Calculated properties

monoclinic PoHgSe2 [C2/m] was studied in PET-MAD-S 1.6+D3(BJ) (machine-learned potential), where its frequency of the lowest Γ-point optical mode (negative values denote imaginary frequencies) equals 43.76 cm^-1.
In2Al3P4Sb [Cm] was studied in PET-OMat-S (machine-learned potential), where its frequency of the lowest Γ-point optical mode (negative values denote imaginary frequencies) equals 56.42 cm^-1.